Simulation summary

DFT-r2SCAN predicts that Cr6Co3NiSi2C2 (Pmm2) has an E_form of -0.02 eV per atom.

r2SCAN+rVV10 predicts that monoclinic Co3TiS5 (No. 12) has an E_form of -0.79 eV per atom.